Computed values

Formula  Symmetry  Method  E_form [eV/atom]
FeMn2NaO6  Pmmn, #59  r²SCAN  -1.8
Pa2Rh6B  P4/mmm  r²SCAN  -0.9